- FeRuGa (#1): r2SCAN meta-GGA (remark: doubtful: it includes the strain energy of another functional's geometry) energy relative to the Amm2 order 23.89 meV/atom